r²SCAN+rVV10 predicts that KLi2Be3P3 (space group P63/mmc) has a bulk modulus of 56 GPa.

r²SCAN gives CsTl3F4 (space group #35) a formation energy of -2.09 eV/atom.

r²SCAN gives LaFe2As2 (space group #139) a bulk modulus of 88 GPa.

r²SCAN+U predicts that VReBr6 (space group #148) has a largest atomic moment of 2.55 μB, a magnetisation of 0.00 T and a lead of parallel spins over the best other order of -23.6 meV per magnetic atom.

HSE predicts that RbLaSe2 (space group #166) has a theoretical band gap of 3.00 eV.

GGA-PBE predicts that SrNi5As3 (space group #63) has a bulk modulus of 119 GPa.

r²SCAN predicts that CeCo2Al9 (space group P6/mmm) has a magnetic moment of 0.12 μB/atom.

r²SCAN predicts that Hf3BeN (space group #63) has a magnetic moment of 0.00 μB/atom.

r²SCAN+U gives SrNi2F6 (space group #225) a density of 4.31 g/cm³ and an energy above competing phases of 72 meV/atom.

r²SCAN+rVV10 gives BrF2 (space group P1) a volume of 18.2 Å³/atom.

r²SCAN predicts that Fe2GaAl3 (space group #99) has a formation energy of -0.18 eV/atom.

optB86b-vdW gives AlCl2F (space group #12) a magnetic moment of 0.00 μB/atom.